Simulation summary

Task: estimate the PBE+SOC result for In4AlSbAs4 (space group P1) (remark: doubtful: it includes the strain energy of another functional's geometry).
Answer: In4AlSb5–In4AlAs5 mixing energy (I-4 endmembers as reference) 9.006 meV per atom

Q: What does PBEsol give for a (010)-oriented surface of orthorhombic Y2Sc3N5 (space group Immm) (film thickness 9.3 Å)?
A: The mean nearest-neighbour (NN) spacing is 2.226 angstrom, the film thickness (nucleus to nucleus) is 7.082 angstrom and the shortest interatomic distance is 2.140 angstrom.

Q: What does PET-OMat-S+D3(BJ) (machine-learned potential) give for a neutral K-site vacancy (V_K) in trigonal KZnLaH6 (space group P3m1) (54-atom supercell, elemental reference states)?
A: The E_form is 1.50 eV.

Task: estimate the r2SCAN result for AgCuSn (space group I4/mmm).
Answer: D(E) averaged from about 0.2 eV below to about 0.2 eV above E_F 0.304 states/eV per atom

Task: estimate the PBE result for Bi on the Pb site (Bi_Pb) (site 3 of 3) in tetragonal Pb3ZrTi2O9 (space group P4mm) (1 out of 6).
Answer: cell length a 3.967 angstrom, unit-cell edge length c 13.42 angstrom, mean dopant–neighbour distance over the 4 closest atoms 2.322 angstrom and per-atom volume change ΔV/V_0 -2.219 %

Task: estimate the r2SCAN+rVV10 result for a 2D sheet of orthorhombic AgF2 (thickness 1 layer).
Answer: D(E) averaged from about 0.2 eV below to about 0.2 eV above E_F 0.822 states/eV per atom

Q: What does MACE-MPA-0 (machine-learned potential) give for a (001)-oriented surface of ε-Ti2N (film thickness 7.5 Å)?
A: The surface energy is 2.58 J/m².

Task: estimate the PBE+D3(BJ) result for substitutional As (As_Se) in trigonal Se (space group P3_121) (1 out of 27).
Answer: ΔE_sub 0.23 eV

Q: What does PBE give for Hf substituting for Nb in NbWSi4 (space group C2/m) (under -3% of biaxial strain in the (001) plane ({101} on the underlying tetragonal axes), 25% Hf)?
A: The D(E) averaged from about 0.4 eV below to about 0.4 eV above E_F is 0.254 states/eV per atom.

Q: What does r2SCAN give for neutral C at an interstitial site (C_i) in tetragonal Ti5Se4 (space group I4/m) (27-atom supercell, Ti-rich conditions)?
A: The E_form is 1.50 eV.

As measured, Ga (Cmce) has a mean surface energy of 0.77 J/m² (293 K).
Q: What does PET-MAD-S 1.6 (machine-learned potential) give for a (010)-oriented surface of alpha-Ga (film thickness 11.7 Å)?
A: The surface energy is 1.02 J/m².

Task: estimate the r2SCAN result for P substituting for S (next to 3 Cd and 1 Hg) in Cd2HgS2Te (space group P3m1) (1 in 8) (remark: doubtful: the moment doesn't fit the electron count, so bands are partly filled on this k-mesh).
Answer: calculated occupied-unoccupied gap 0.000 eV